{"compound": "tetragonal ordered Cs0.5K0.5F", "space_group": "#123", "system": "with the lattice vectors of CsRbF2", "method": "DFT-LDA", "calculated band gap [eV]": 4.81}